First-principles data

r2SCAN+rVV10 predicts that a free-standing Hf0.5Zr0.5O2 slab (parent phase: antipolar orthorhombic Pbca, orientation: (010), cation layers: 6) (indexed on a 10.0 × 5.2 × 5.1 Å cell, Hf and Zr in alternate planes, bare) (remark: not checked against measurements) has an average metal–oxygen bond distance for O bonded to 2 cations on the side with the higher vacuum level of 1.96 angstrom, an avg. O Bader charge (bound to 2 cations, higher-E_vac face) of -1.21 e, an average metal–oxygen bond distance for O bonded to 3 cations on the side with the higher vacuum level of 2.09 angstrom, an avg. O Bader charge (bound to 3 cations, higher-E_vac face) of -1.32 e, an average metal–oxygen bond distance for O bonded to 4 cations on the side with the higher vacuum level of 2.26 angstrom and an avg. O Bader charge (bound to 4 cations, higher-E_vac face) of -1.38 e.

r2SCAN+rVV10 gives a free-standing (110) film of 8 cation layers cut from polar orthorhombic (Pca21) ZrO2 (polar axis c, bare) (remark: not checked against measurements) an average bond length of 2-fold coordinated surface O of 2.01 angstrom, a Bader partial charge averaged over surface oxygen atoms bridging 2 cations of -1.26 e, an average bond length of 3-fold coordinated surface O of 2.12 angstrom and a Bader partial charge averaged over surface oxygen atoms bridging 3 cations of -1.32 e.